Simulation summary

DFT (PBE) gives a neutral Hf-site vacancy (VHf) in HfZr$_2$Se$_6$ (space group P$\bar{3}$m1) (supercell of 36 atoms) (remark: doubtful: the moment doesn't fit the electron count, so bands are partly filled on this k-mesh) a net spin magnetization integrated over the cell of 1.75 Bohr magnetons and a largest local magnetic moment (spin contribution) of 0.314 Bohr magnetons.

DFT (PBE) gives Y substituting for Hf (site 1 of 2) in Hf3ZrO8 (space group Pmm2) (1 in 6) (remark: doubtful: the moment doesn't fit the electron count, so bands are partly filled on this k-mesh) a net spin magnetization integrated over the cell of 0.664 Bohr magnetons and a largest local magnetic moment (spin contribution) of 0.077 Bohr magnetons.

DFT (r2SCAN) predicts that a neutral F vacancy (site 3 of 4) in Mg3NiF8 (space group P2/m) (24-atom cell) has a net spin magnetization integrated over the cell of 3 Bohr magnetons and a largest local magnetic moment (spin contribution) of 1.504 Bohr magnetons.

DFT (PBEsol) predicts that a neutral Si-site vacancy (VSi) in Li$_2$SiO$_3$ (space group Cmc2$_1$) (supercell of 36 atoms) has a net spin magnetization integrated over the cell of 2 Bohr magnetons and a largest local magnetic moment (spin contribution) of 0.720 Bohr magnetons.

DFT (r2SCAN) gives a neutral P-site vacancy (VP) in chalcopyrite ZnGeP$_2$ (supercell of 32 atoms) a net spin magnetization integrated over the cell of 0.920 Bohr magnetons and a largest local magnetic moment (spin contribution) of 0.121 Bohr magnetons.

DFT (PBE) predicts that a neutral N interstitial in willemite-II Si3N4 (space group I-43d) (28-atom cell) has a net spin magnetization integrated over the cell of 1 Bohr magnetons and a largest local magnetic moment (spin contribution) of 0.171 Bohr magnetons.

DFT (PBE) predicts that a neutral In-site vacancy (VIn) in ordered In$_{0.25}$Ga$_{0.75}$N (space group P6$_3$mc) (supercell of 32 atoms) has a net spin magnetization integrated over the cell of 2.995 Bohr magnetons and a largest local magnetic moment (spin contribution) of 0.504 Bohr magnetons.

MS2 gives a neutral O vacancy (next to 2 Li, 1 Ni and 1 W) in Li2NiW2O8 (space group P-1) (26-atom cell) a net spin magnetization integrated over the cell of 4 Bohr magnetons and a largest local magnetic moment (spin contribution) of 1.663 Bohr magnetons.

DFT (PBEsol) gives N replacing O (NO) (site 1 of 4) in Sr$_4$Ti$_3$O$_{10}$ (space group I4/mmm) (x_N = 5%) (remark: doubtful) a net spin magnetization integrated over the cell of 1 Bohr magnetons and a largest local magnetic moment (spin contribution) of 0.470 Bohr magnetons.

r2SCAN+rVV10 gives Pb replacing Sb (PbSb) (3-fold site) in Sb$_2$S$_3$ (space group C2/m) (on 1 of 12 sublattice sites) (remark: doubtful) a net spin magnetization integrated over the cell of 0.483 Bohr magnetons and a largest local magnetic moment (spin contribution) of 0.041 Bohr magnetons.

mBJ predicts that Fe replacing Mo (FeMo) in ordered W$_{0.5}$Mo$_{0.5}$Te$_2$ (space group P$\bar{6}$m2) (on 1 of 4 sublattice sites) has a net spin magnetization integrated over the cell of 2 Bohr magnetons and a largest local magnetic moment (spin contribution) of 2.600 Bohr magnetons.

DFT (PBE) predicts that Ta replacing Ti (TaTi) in TiSiO$_4$ (space group C2) (on 1 of 6 sublattice sites) has a net spin magnetization integrated over the cell of 1.001 Bohr magnetons and a largest local magnetic moment (spin contribution) of 0.198 Bohr magnetons.